Crystal, Symmetry, Case, Method, Remark, Result
hexagonal GaN, -, "defect pair of a beryllium-on-gallium substitution and an arsenic-on-nitrogen substitution, charge +1, Cs symmetry, local vibrational mode: the 5th highest of 7, in a phonon gap", DFT-r2SCAN, "its lab check passed, but had no case like this; the structure may be metastable in r2SCAN; the structure changed as it relaxed", ν_harm(¹⁵N) − ν_harm(¹⁴N) for substitution of one N at a distance of 1.71 Å from the defect Be -7.5 cm^-1
3C-SiC, F-43m, "carbon interstitial, 3C polytype, charge 0, D2d symmetry, local vibrational mode: the highest of 2, mainly a stretch of C-C", DFT-r2SCAN, the ground state's spin is unsure, change in harmonic wavenumber when the defect's carbon-12 atom is replaced by carbon-13 -27.6 cm^-1; harmonic isotope shift ν(¹³C) − ν(¹²C) for one C neighbor 1.38 Å from the defect's C -27.5 cm^-1